Calculated properties

crystal  symmetry  expt.  theory  net magnetization [μB/atom]
Ta4Nb2Mn7  R-3m, no. 166  -  r2SCAN  0.0
Fe3O4  Pm, no. 6  Fe3O4 (spinel, Fd-3m): saturation moment per atom 0.6 μB  r2SCAN+U  0.6
AlTiNS2  P-6m2, no. 187  -  r2SCAN+rVV10  0.0
Cs3MgInSn3  P212121, no. 19  -  HSEsol  0.0
Cs2PbZnO4  I-4, no. 82  -  r2SCAN  0.0
ThCu5Sb3  Cmcm, no. 63  -  r2SCAN+rVV10  0.0
SrC3  Immm, no. 71  -  r2SCAN+rVV10  0.0
CuAgBi  I4/mmm, no. 139  -  r2SCAN+rVV10  0.0